Computed values

rhombohedral Mn₃Fe₂Co₂ [R3m, rhombohedral] by PBEsol => formation enthalpy 0.03 eV atom⁻¹
orthorhombic SrNiAl₂ [Cmcm, orthorhombic] by HSE06 => formation enthalpy -0.44 eV atom⁻¹
triclinic Sc₄CSeS₂ [P1̄, triclinic] by PET-OMAD-S (machine-learned potential) => formation enthalpy -1.67 eV atom⁻¹
trigonal Cu₃Ni₂ [P3̄m1, trigonal] by PET-OMat-S (machine-learned potential) => formation enthalpy 0.27 eV atom⁻¹
monoclinic Ir₂Co₈NiPt [C2, monoclinic] by r2SCAN (remark: doubtful: it includes the strain energy of another functional's geometry) => formation enthalpy 0.01 eV atom⁻¹
orthorhombic Mo₂ReSnS₈ [Amm2, orthorhombic] by rVV10 => formation enthalpy -0.52 eV atom⁻¹
rhombohedral Mo₂HfVN₄ [R3m, rhombohedral] by SevenNet-l3i5 (machine-learned potential) => formation enthalpy -0.80 eV atom⁻¹
hexagonal Zn₉Te₂SeC₉ [P6̄2m, hexagonal] by SevenNet-l3i5 (machine-learned potential) => formation enthalpy 0.54 eV atom⁻¹
monoclinic VMoSe₄ [Cm, monoclinic] by rVV10 => formation enthalpy -0.59 eV atom⁻¹
orthorhombic Ru₆Ga₅P [Immm, orthorhombic] by r2SCAN => formation enthalpy -0.37 eV atom⁻¹
trigonal TaSiC₂ [P3m1, trigonal] by PBEsol => formation enthalpy 0.07 eV atom⁻¹
tetragonal MnFe₄Co₂Pd [I4/mmm, tetragonal] by rVV10 => formation enthalpy 0.10 eV atom⁻¹